Formula  Case  Method  Remark  Result
Pb substitutional at the Se site of freestanding single-layer 2H-WSe2  -  HSE06 hybrid DFT  such sites, shapes and spins missed their lab check  total spin magnetization for charge state -1 1 μ_B; dNN(Pb–W), q = -1 2.99 angstrom; Pb Bader charge, charge state -1 0.30 e; total spin magnetization for charge state -2 0.0 μ_B; dNN(Pb–W), q = -2 2.93 angstrom; Pb Bader charge, charge state -2 0.15 e
amorphous 3:1:1 indium-gallium-zinc oxide  O atom (bonded to 2 In and 1 Ga at 1.90 to 2.10 Å), non-defective cell, melt-quench realization 4  LAK on r2SCAN geometries  such values missed their lab check; a learned potential made the glass  C_Q(¹⁷O) 4.01 MHz
reaction RhO(cod)* → Rh(cod)* + O* on Rh(111)  cod: 1,5-cyclooctadiene  r2SCAN+rVV10//rev-vdW-DF2  the same calculation in rev-vdW-DF2 missed its lab check; the slab's lower magnetic state isn't used  transition-state energy relative to the adsorbed reactant 0.11 eV
clean Si(001)-(2×1) with its surface layer replaced by As  reaction P (adatom) + As (top layer) → P (top layer) + As (adatom) (an adatom's exchange into the top layer), 2.36 nm² surface cell  RPBE//r2SCAN+rVV10  not checked against measurements  forward reaction barrier, Ea,fwd 0.74 eV; activation energy of the reverse reaction 0.11 eV